{"formula": "Sc2SnSiSe6", "sg": "P-1", "xc": "r2SCAN+rVV10", "D_calc [g cm⁻³]": 4.29, "decomposition energy ΔEd (compound minus competing phases) [meV per atom]": 72, "crystal binding energy relative to isolated atoms [eV per atom]": 4.46}
{"formula": "AgCu2P2", "sg": "P1, triclinic", "xc": "r2SCAN+rVV10", "formation energy per atom [eV per atom]": -0.05}
{"formula": "TiSO4", "sg": "P-42m", "xc": "r2SCAN+U+rVV10", "D_calc [g cm⁻³]": 2.68, "decomposition energy ΔEd (compound minus competing phases) [meV per atom]": 113}
{"formula": "CdMoS2", "sg": "P-6m2, hexagonal", "xc": "r2SCAN meta-GGA", "shear modulus G [GPa]": 29, "Young's modulus of elasticity [GPa]": 73}
{"formula": "RhTe4Zr", "sg": "P-3m1, trigonal", "xc": "r2SCAN+rVV10", "DOS at the Fermi level [per eV per atom]": 0.56}
{"formula": "As4BaPdTi2", "sg": "P-1, triclinic", "xc": "r2SCAN meta-GGA", "formation energy per atom [eV per atom]": -0.94}
{"formula": "Al3Co2Cu", "sg": "P-3m1, trigonal", "xc": "r2SCAN meta-GGA", "remark": "the magnetic order is undecided", "site magnetic moment (max.) [μB]": 1.05, "saturation magnetic polarisation Js [T]": 0.00, "magnitude of the spin polarization at the Fermi level [%]": 0.00, "energy change from FM to the most stable non-FM ordering [meV per magnetic atom]": -2}
{"formula": "C3CrMo3", "sg": "Pmmn, orthorhombic", "xc": "r2SCAN meta-GGA", "atomic volume [Å3/atom]": 10.7}